First-principles data

HSEsol run on Ca₂Pb (#62), (100) slab, 14.7 Å film finished: calculated band gap = 0.51 eV [measured: bulk Ca2Pb (Pnma): band gap 0.45 eV (approximate)]